First-principles data

crystal	space group	case	method	remark	result
HCOOH* → CHOH* + O* on Mo(110) already carrying 5.3 × 10¹⁴ Cl adatoms/cm²	-	supercell area of 1.12 nm²	harmonic transition-state theory on optB88-vdW//rev-vdW-DF2	the same calculation in rev-vdW-DF2 missed its lab check on clean surfaces' barriers; the layer rearranges into a higher form than its reference, and a lower one may exist; the barrier may be too high, as the path starts above the reactants' lowest state	log10 of the forward rate constant in s⁻¹ at 200 °C 10.0; log10 of the forward rate constant in s⁻¹ at 300 °C 10.6; log10 of the forward rate constant in s⁻¹ at 400 °C 11.0
gas-phase dissociation MoOCl(OEt) → MoCl(OEt) + O	-	-	CCSD(T)//ωB97X-D3(BJ)	not checked against measurements; some of this molecule's thresholds have a large triples correction	dissociation energy at 0 K 6.85 eV
gaseous Bi(iPr)3	-	-	PBE0-D3(BJ)	-	d_Bi-C (central atom-ligand bond) 2.286 Å; IAO net atomic charge on the central bismuth atom 0.60 e; Bader partial charge on the Bi centre 0.85 e
amorphous 2:1:2 indium-gallium-zinc oxide	-	O atom (bonded to 1 In, 1 Ga and 1 Zn; 2.71 Å from the defect) at an O vacancy holding two H (charge +2; as one H on metal and a hydroxyl; the missing O was bonded to 2 In, 1 Ga and 1 Zn; nearest metals Zn at 1.9 Å, In at 2.2 Å, Ga at 2.4 Å, In at 2.6 Å and Zn at 3.2 Å)	HSE06 on r2SCAN geometries	such values missed their lab check; a learned potential made the glass	nuclear quadrupole coupling constant C_Q of ¹⁷O 4.44 MHz
rutile SnO2	P42/mnm	Er on Sn's site, with the pure elements as reservoirs	r2SCAN with HSE06 band edges	the guest's 4f shell is frozen; not checked against measurements	E_form (EF at midgap) -2.62 eV; favored charge state for the Fermi level at the gap center -1 e
amorphous In2O3 (a-In2O3)	-	In atom (bonded to 5 O and 1 H; to 6 O without the defect; 1.91 Å from the defect) at an O vacancy holding one H (charge +1; as H on metal; the missing O was bonded to 3 In; nearest metals In at 1.9 Å, In at 2.0 Å, In at 2.9 Å, In at 3.6 Å and In at 3.7 Å)	LAK on r2SCAN geometries	such values missed their lab check, which had only other elements; a learned potential made the glass	quadrupole coupling constant C_Q of ¹¹⁵In 148 MHz
clean (110) surface of RuAl	-	N atom (bonded to 2 Ru and Al of the surface) of adsorbed atomic N, areal coverage of 1.00 per square nanometer	PBEsol ΔSCF on r2SCAN+rVV10 geometries	its lab check passed, but had no case like this	binding energy Eb of the nitrogen 1s level with respect to the Fermi energy after calibration to one experimental line 397.19 eV
gaseous SiHClBr2	-	name: dibromochlorosilane	ωB97M-V//ωB97X-D3(BJ)	-	Br 4p contribution to the orbital occupied by the extra electron at the optimized anion geometry 37 %; Si 3p contribution to the orbital occupied by the extra electron at the optimized anion geometry 28 %; Si 3s contribution to the orbital occupied by the extra electron at the optimized anion geometry 23 %; Cl 3p contribution to the orbital occupied by the extra electron at the optimized anion geometry 5 %; root-mean-square radius of the excess electron's orbital at the optimized anion geometry 2.3 Å
single Al atom on S-deficient freestanding monolayer 1T-TiS2, with a closest pair of S atoms removed from the top and bottom surfaces	-	at the saddle point for penetration through the sheet	r2SCAN+rVV10	-	structural deformation energy of the sheet 0.58 eV
rutile-phase TiO2 containing 1 Be and 1 W in place of Ti atoms per 8 formula units	-	minimum-energy configuration among those examined, no residual stress, sp. gr. P1, rutile parent-cell axes (a ≤ b)	DFT-LDA	the same calculation in r2SCAN+rVV10 missed its lab check; the rutile cell is partly reconstructed; the cell is polar, so this may be a frozen ferroelectric's response; undoped rutile TiO2 comes out much too soft	frequency of the a-polarised soft phonon 206 cm⁻¹; soft-mode frequency (E ∥ b) 139 cm⁻¹; soft TO mode frequency for E ∥ c 264 cm⁻¹; fraction of the a-axis ionic permittivity due to the soft mode 0.14; fraction of the b-axis ionic permittivity due to the soft mode 0.43; soft-mode fraction of the ionic dielectric constant along c 0.17
a bilayer of WSSe (S-W-Se from the bottom) on WSSe (Se-W-S from the bottom) in AbA BcB stacking	-	sites lettered from the bottom, anions in capitals, doped by two symmetric gates, carriers at 300 K, atoms held fixed	rev-vdW-DF2 with spin-orbit coupling	not checked against measurements	p_1/p_tot (layers numbered from the bottom) at hole doping p_tot = 3×10¹³ cm⁻² 0.47; p_2/p_tot (layers numbered from the bottom) at hole doping p_tot = 3×10¹³ cm⁻² 0.53; p_1/p_tot (layers numbered from the bottom) at hole doping p_tot = 1×10¹³ cm⁻² 0.47; p_2/p_tot (layers numbered from the bottom) at hole doping p_tot = 1×10¹³ cm⁻² 0.53; p_1/p_tot (layers numbered from the bottom) at hole doping p_tot = 0.3×10¹³ cm⁻² 0.47; p_2/p_tot (layers numbered from the bottom) at hole doping p_tot = 0.3×10¹³ cm⁻² 0.53
gas-phase dissociative electron attachment e⁻ + AlH2Et → AlH2⁻ + C2H5	-	-	PBE0-D3(BJ)//ωB97X-D3(BJ)	not checked against measurements	0 K thermochemical limit for the reaction 2.08 eV